formula, space group, system, method, remark, result
molybdenum phosphide (MoP), P-6m2, "freestanding 0.48 nm thick membrane with (0001) surface orientation, made, 3-atomic-layer slab with two Mo-terminated surfaces", RPBE on rescaled r2SCAN geometries, not checked against measurements, "excess energy over the bulk crystal (0 K, surplus atoms referred to Mo metal) 1.152 eV/atom; excess energy per nominal surface area (0 K, surplus atoms referred to Mo metal) 3.02 J/m²"
tantalum (Ta), Im-3m, "freestanding [111]-oriented nanowire, 0.75 nm in diameter,, 7 atoms/cell", PBEsol on rescaled r2SCAN geometries, not checked against measurements, excess energy over the bulk crystal (0 K) 1.686 eV/atom; excess energy per nominal surface area (0 K) 2.84 J/m²
platinum (Pt), Fm-3m, "freestanding 0.9 nm thick membrane with (111) surface orientation, made, 4 ML thick", PBEsol, not checked against measurements, excess energy over the bulk crystal (0 K) 0.377 eV/atom; excess energy per nominal surface area (0 K) 1.82 J/m²
dinickel silicide (Ni2Si), Pnma, "freestanding 0.18 nm thick membrane with (010) surface orientation, made, thickness of 1 atomic plane", RPBE on rescaled r2SCAN geometries, not checked against measurements, excess energy over the bulk crystal (0 K) 1.235 eV/atom; excess energy per nominal surface area (0 K) 1.65 J/m²